Computed values

transition-state theory on rev-vdW-DF2//r²SCAN+rVV10 gives the reaction O-H* + SiMe3(NMe2) → O-SiMe3* + HNMe2 (SiMe3(NMe2) = (dimethylamino)trimethylsilane) on amorphous SiO₂ with 4.1 OH per 100 Å² of surface (1.45 nm² slab cell, gas phase at 10 Pa) (remark: this method missed its lab check on sticking probabilities; one patch of a glass that a learned potential made; the saddle may be that of another motion; the slab has a lower form) a log10 of the net rate per site in s⁻¹, ignoring competing reactions (150 °C) of 0.5, a log10 of the net rate per site in s⁻¹, ignoring competing reactions (250 °C) of -0.2, a log10 of the net rate per site in s⁻¹, ignoring competing reactions (350 °C) of -0.6 and a log10 of the net rate per site in s⁻¹, ignoring competing reactions (450 °C) of -0.9.
transition-state theory on ωB97M-V//r²SCAN+rVV10 gives the reaction [C2F3O2]* + HfCl4 → Cl* + [C2F3O2]HfCl3 at a full inhibitor layer of CF3COOH (bound by CF3COOH + NH2* → C2O2F3* + NH3; 3.4 per nm²) on amorphous Si3N4 with 4.3 NH2 and 4.3 NH per nm² (1.16 nm² cell, gas at 10 Pa) (remark: not checked against measurements; its edge-sharing tetrahedra may be unusually reactive; one patch of a glass that a learned potential made; the slab has a lower form; with estimated vibrations) a log10 of the net rate per site in s⁻¹, ignoring competing reactions (150 °C) of -11.9, a log10 of the net rate per site in s⁻¹, ignoring competing reactions (250 °C) of -9.7 and a log10 of the net rate per site in s⁻¹, ignoring competing reactions (350 °C) of -8.5.
transition-state theory on rev-vdW-DF2//r²SCAN+rVV10 gives the reaction HfCp(NMe2)3 → Hf(C5H5)(NMe2)2* + NMe2* (HfCp(NMe2)3 = (cyclopentadienyl)tris(dimethylamido)hafnium) at a full inhibitor layer of pivalic acid (bound by tBuCOOH → C5H9O2* + ½ H2; 3.8 per nm²), less one molecule per cell, on bare Ru(0001) (1.57 nm² cell, gas at 10 Pa) (remark: not checked against measurements; the inhibitors move aside, over an unknown barrier; the product can fall back, so it assumes a further step that takes 1 s; with estimated vibrations) a log10 of the net rate per site in s⁻¹, ignoring competing reactions (150 °C) of -25.6, a log10 of the net rate per site in s⁻¹, ignoring competing reactions (250 °C) of -24.6 and a log10 of the net rate per site in s⁻¹, ignoring competing reactions (350 °C) of -23.9.
transition-state theory on rev-vdW-DF2//r²SCAN+rVV10 gives the reaction O-H* + MoCl5 → O-MoCl4* + HCl at a full inhibitor layer of aniline (bound by aniline + OH* → C6H6N* + H2O; 4.5 per nm²) on amorphous Al₂O₃ with 7.2 OH per 100 Å² of surface (1.11 nm² slab cell, gas phase at 10 Pa) (remark: not checked against measurements; from a constrained structure, not a true saddle; one patch of a glass that a learned potential made; the final products' energy is unknown; the slab has a lower form; with estimated vibrations) a log10 of the net rate per site in s⁻¹, ignoring competing reactions (250 °C) of -39.8, a log10 of the net rate per site in s⁻¹, ignoring competing reactions (400 °C) of -31.5 and a log10 of the net rate per site in s⁻¹, ignoring competing reactions (550 °C) of -26.2.